Computed values

Within HSE06+D3(BJ), tetraphosphorus nonasulfide [P2₁/c, No. 14] (+2% uniaxial strain along [100], other dimensions held) is found to have a theoretical E_g of 3.52 eV.
Pd₂Cu₁₃ [P-1, No. 2] (+3% biaxial strain in the (001) plane) was studied in HISS, where its theoretical E_g equals 0.00 eV.
Within DFT (PBEsol), D019 Ti3Sn [P63/mmc] (-1% biaxial strain in the (0001) plane) is found to have a theoretical E_g of 0.00 eV.
Ba4Hf3TiO12 [Amm2] was studied in TM, where its theoretical E_g equals 2.93 eV.
Zr3Nb3Ir2 [Pmm2] (on the lattice of Ti3Nb3Ir2) was studied in HSE06 hybrid DFT, where its theoretical E_g equals 0.00 eV.
BaVAs₂O₈ [C2/m, No. 12] (at 15 GPa) was studied in HSE06 hybrid DFT, where its theoretical E_g equals 2.72 eV.
carbon diselenide [P4₂/mnm, No. 136] was studied in mBJ, where its theoretical E_g equals 2.68 eV.
Within DFT-LDA, Mg₃Mn₃Se₂Te₄ [P3m1, No. 156] is found to have a theoretical E_g of 0.00 eV.
Measurements on Si0.5Ge0.5 (alloy, amorphous) find an optical gap of 1.43 eV (film, hydrogenated a-Si,Ge:H, about 50 at.% Ge, magnetron sputtered, Tauc plot). zinc-blende SiGe [F-43m] (-1.2% uniaxial strain along [001]) was studied in PBEsol0, where its theoretical E_g equals 1.48 eV.
In the lab, unstrained Mn3Si (Fm-3m) shows a band gap of 0 eV (metallic, no gap). trimanganese silicide [Fm-3m, No. 225] (+1% uniaxial strain along [111], other dimensions held) was studied in DFT (PBEsol) (remark: doubtful), where its theoretical E_g equals 0.00 eV.
Be₂Cd₃SSe₄ [I-4m2, No. 119] (+3% biaxial strain in the (001) plane, other dimensions held) was studied in r2SCAN meta-GGA, where its theoretical E_g equals 1.43 eV.
C₁₄H₁₀N₄S₄ [C2/m, No. 12] (-1.2% uniaxial strain along [001]) was studied in r2SCAN+D3(BJ), where its theoretical E_g equals 0.00 eV.
Within M11, In5AlAs4Sb2 [Pmm2] (+5.4% shear strain between [010] and [100]) is found to have a theoretical E_g of 4.33 eV.
Within r2SCAN meta-GGA, Ag₆In₂SnSb [P-6m2, No. 187] is found to have a theoretical E_g of 0.00 eV.
Within rev-vdW-DF2, CdI2-type nickel dioxide (+1.12% shear strain between [11-20] and [1-100]) is found to have a theoretical E_g of 0.70 eV.
Ga2PSb [P3m1] (P3m1 order with 38% unlike pairs) was studied in r2SCAN meta-GGA, where its theoretical E_g equals 0.00 eV.
Within r2SCAN+SOC, U₂W [I4/mmm, No. 139] is found to have a theoretical E_g of 0.00 eV.
BaPdC2O6 [R-3m] was studied in LDA+U, where its theoretical E_g equals 0.00 eV.
Within r2SCAN meta-GGA, In₂AlGaS₄ [C2, No. 5] (at 4 GPa) is found to have a theoretical E_g of 0.23 eV.
Within HSE06 hybrid DFT, Sr₂Ca₂Sb₂S [I4/mmm, No. 139] (+6.75% shear strain between [001] and [110]) is found to have a theoretical E_g of 1.33 eV.
Within r2SCAN+rVV10, Zr₂ReTe₆ [C2/m, No. 12] is found to have a theoretical E_g of 0.00 eV.
Within PBEsol+DMFT, Zr2MnFeIr2Al2 [P-4m2] is found to have a theoretical E_g of 0.00 eV.
Within PBEsol0, Cu3AgGa2Al2Te8 [C2] (+1.6% biaxial strain in the (001) plane) is found to have a theoretical E_g of 1.42 eV.
Within DFT-LDA, Hf6Zn4CdSi [Cmmm] is found to have a theoretical E_g of 0.00 eV.